Q: What does PW6B95-D3(BJ)//ωB97X-D3(BJ) give for the oxidative addition of HI to Ir(hfac)(CO)<sub>2</sub> in the gas phase, giving IrH(hfac)I(CO)<sub>2</sub> (hfac: hexafluoroacetylacetonate) (remark: the same calculation in ωB97M-V missed its lab check on transition metals' reaction enthalpies; the path may end in a higher isomer of the product)?
A: The enthalpy of reaction at 298 K is -57.0 kJ mol⁻¹.

Task: estimate the r2SCAN+rVV10 result for the band of the O-H stretch of weakly hydrogen-bonded OH bonded to Si (the lower in wavenumber of 2 such; 2 modes per cell) at the reacting site before the step O-H* + SiPh(OMe)3 → O-SiPh(OMe)2* + MeOH on α-cristobalite SiO<sub>2</sub>(101) surface with 4.9 single silanol groups per nm² (1.6 nm² supercell).
Answer: bond length averaged over the stretching bonds 0.968 Å, Cartesian interatomic force constant along the bond 47.1 eV/Å² and hydrogen-to-oxygen distance in the hydrogen bond 2.30 Å